Computed values

formula; space group; case; theory; remark; result
magnesium selenide; I-4m2, #119; -; PBEsol; -; highest zone-centre vibration of the computed cell 300.7 cm⁻¹
Cu2FeSiSe4; Fmm2, #42; -; r2SCAN; -; largest spin moment on one atom 3.272 μB
tin tetrabromide; P-43m, #215; -; HSE06+BSE; -; "binding energy of the lowest direct exciton 1.789 eV; energy of the lowest bright exciton 2.307 eV"
BaAu2Si2; I4/mmm; -; vdW-DF-cx; -; lowest optical phonon at the zone centre (negative if imaginary) 48.52 cm⁻¹
SnGeSi3; R3m, #160; -; r2SCAN; -; volume 23.4 Å³/atom
InGaAl3N5; Imm2, #44; -; PET-OMat-S (machine-learned potential); -; lowest optical phonon at the zone centre (negative if imaginary) 107.1 cm⁻¹
AuScS2; R-3m, #166; -; HSE06; -; "calculated smallest direct gap 3.125 eV; hole mass (harmonic mean over directions) 0.421 m_e"
Ti2GaN; P63/mmc; on the lattice of Ti2AlN; HSE06; -; calculated band gap 0.00 eV
Ga3AlP2As2; Pmm2, #25; under 0.5 GPa; PBEsol; -; lowest optical phonon at the zone centre (negative if imaginary) 67.79 cm⁻¹
Pb3MgGeTe5; R3m, #160; -; PBEsol; -; volume 30.3 Å³/atom
YAu2Sn; I4/mmm, #139; -; PBEsol; -; "resistivity times mean free path, ρλ (in the basal plane) 11.94 10⁻¹⁶ Ω m²; resistivity times mean free path, ρλ (along c) 11.93 10⁻¹⁶ Ω m²"
K2ScRuO6; Amm2, #38; -; revTPSS; -; net magnetic moment 0.15 μB/atom
MoAl4; I4/m; -; vdW-DF2; -; density of states within about 0.2 eV of the Fermi level 0.510 states/eV per atom
PbGe3; R-3m, #166; -; SOGGA; -; density of states within about 0.2 eV of the Fermi level 0.141 states/eV per atom
Mg3Ca; P63/mmc, #194; same cell size and shape as Mg3Y; r2SCAN; -; "resistivity from phonons at 300 K (in the basal plane) 10.95 μΩ cm; resistivity from phonons at 300 K (along c) 13.55 μΩ cm; electron-phonon coupling constant λ 0.272; electrons' mean free path at 300 K 12.21 nm"
Sn2STe; R-3m; on the lattice of Pb2STe; r2SCAN; without LO-TO splitting; highest zone-center phonon frequency 193 cm-1